GGA-PBEsol gives AlTa2O6 [P4_2/mnm, #136] a K0 of 249 GPa. r2SCAN+rVV10 predicts that β-PtO2 [Pnnm] has a ρ of 11.84 g/cm^3, an energy relative to competing phases of -194 meV per atom and an E_coh per atom of 4.61 eV/atom. Experiment gives PtO2 (phase not stated) a density of 10200 kg/m³, or 10.2 g/cm³ (298 K).